{"formula": "Ti3NbSiC2", "sg": "Cmcm, No. 63", "xc": "r²SCAN", "D(E) averaged from about 0.4 eV below to about 0.4 eV above EF [states/eV per atom]": 0.392}